Computed values

At the HSE06 hybrid DFT level, SrAsP (Pna21) shows a ΔHf of -0.73 eV/atom. At the DFT (PBEsol) level, Cu2CaO3 (Pmmn) ((001) in-plane biaxial strain of +1%) shows a density of states within about 0.4 eV of the Fermi energy of 0.287 states/eV per atom, an energy relative to the unstrained structure of 1.414 meV atom⁻¹ and a mean in-plane normal stress in the tension-positive convention of 1.801 GPa. According to r2SCAN meta-GGA, Ta2SrP2O11 (Cm) (remark: doubtful) has a hole effective mass (harmonic mean over directions) of 1.742 m0. At the PET-OMAD-S (machine-learned potential) level, In6Al2P2Sb5As (Cm) (remark: without LO-TO splitting) shows a top zone-centre optical mode of 313 cm^-1. At the PBEsol+SOC level, Cu2UP2O10 (C2/m) shows a highest spin moment of any atom of 0.600 μB and a largest orbital moment magnitude on any atom of 0.050 μB. At the DFT (PBEsol) level, GaCu8 (I4/mmm) (uniaxial ε_[001] = +2%, ε⊥ = 0) shows a density of states within about 0.2 eV of the Fermi energy of 0.325 states/eV per atom, an energy relative to the unstrained structure of 2.348 meV atom⁻¹ and a stress along the uniaxial loading direction (positive for tension) of 3.582 GPa. According to r2SCAN meta-GGA, W2HfN3 (P21/m) has a ΔHf of -0.64 eV/atom. At the r2SCAN+D3(BJ) level, Zr3HfS3Se5 (Cm) (+4.5% shear, axes [010] and [100]) shows a calculated Eg (direct) of 0.793 eV.